First-principles data

HSE06 predicts that carbon substituting for boron (C_B) in boron nitride [F-43m] (charge 0, spin 1/2, about C3v symmetry, nucleus: B with 4 N at 1.55 to 1.56 Å, 2.35 Å from the atom with the most spin, mean of 3 alike) (remark: this charge is never the stable one; in a test radical the isotropic part was over 25% off the all-electron value) has a boron-11 hyperfine tensor eigenvalue closest to zero of 15.8 MHz, an intermediate-magnitude principal value of A(¹¹B) of 17.6 MHz, a ¹¹B principal hyperfine component Azz (largest in magnitude) of 20.4 MHz and a core spin-polarisation contribution to the ¹¹B Fermi contact term of -0.64 MHz.